{"formula": "BaSi2", "sg": "I41/amd", "xc": "r2SCAN-L", "near-Fermi-level density of states (DOS, window half-width ≈ 0.2 eV) [states/eV per atom]": 0.331}
{"formula": "CaGa3", "sg": "Pm-3m", "xc": "LDA", "near-Fermi-level density of states (DOS, window half-width ≈ 0.2 eV) [states/eV per atom]": 0.407, "average v_F [10⁵ m/s]": 9.659, "G_Hill [GPa]": 41.33, "VRH-averaged elastic modulus E [GPa]": 99.42, "elastic constant C11 [GPa]": 103.0, "elastic constant C12 [GPa]": 32.08}
{"formula": "Zr2SiAsTe2", "sg": "P-4m2", "case": "+0.75% biaxial strain in the (001) plane", "xc": "BEEF-vdW", "near-Fermi-level density of states (DOS, window half-width ≈ 0.2 eV) [states/eV per atom]": 0.258, "energy relative to the unstrained structure [meV per atom]": 1.272, "mean biaxial stress (tension positive) [GPa]": 1.190}
{"formula": "Y3GaO", "sg": "Pm-3m", "xc": "PBEsol", "near-Fermi-level density of states (DOS, window half-width ≈ 0.2 eV) [states/eV per atom]": 0.519, "G_Hill [GPa]": 54.03, "VRH-averaged elastic modulus E [GPa]": 135.8, "elastic constant C11 [GPa]": 177.4, "elastic constant C12 [GPa]": 50.79, "elastic constant C44 [GPa]": 48.60}
{"formula": "MgRh3B", "sg": "Amm2", "xc": "SCAN", "near-Fermi-level density of states (DOS, window half-width ≈ 0.2 eV) [states/eV per atom]": 0.668}
{"formula": "Au2P2TeSe3", "sg": "P1", "xc": "rVV10", "near-Fermi-level density of states (DOS, window half-width ≈ 0.2 eV) [states/eV per atom]": 0.235, "G_Hill [GPa]": 14.65, "VRH-averaged elastic modulus E [GPa]": 38.47, "Voigt-Reuss-Hill Poisson ratio ν_VRH": 0.313}
{"formula": "HfNb2", "sg": "Cmmm", "xc": "MS1", "near-Fermi-level density of states (DOS, window half-width ≈ 0.2 eV) [states/eV per atom]": 1.360}
{"formula": "Au3Cu", "sg": "Pm-3m", "case": "-4.5% uniaxial strain along [111]", "xc": "TASK", "remark": "doubtful", "near-Fermi-level density of states (DOS, window half-width ≈ 0.2 eV) [states/eV per atom]": 0.272, "average v_F [10⁵ m/s]": 10.21}
{"formula": "Ca2HfZrAs4", "sg": "P2/m", "case": "on the lattice of Ca2HfZrP4", "xc": "MS-PBEl", "near-Fermi-level density of states (DOS, window half-width ≈ 0.2 eV) [states/eV per atom]": 0.140}
{"formula": "SrPtSi3", "sg": "I4mm", "xc": "WC", "near-Fermi-level density of states (DOS, window half-width ≈ 0.2 eV) [states/eV per atom]": 0.306}
{"formula": "TaNbAgNi", "sg": "P4mm", "xc": "AM05", "near-Fermi-level density of states (DOS, window half-width ≈ 0.2 eV) [states/eV per atom]": 0.831, "average v_F [10⁵ m/s]": 2.581}
{"formula": "ZrWIr6", "sg": "P4/mmm", "case": "on the lattice of TaWIr6", "xc": "PBEsol", "near-Fermi-level density of states (DOS, window half-width ≈ 0.2 eV) [states/eV per atom]": 0.372}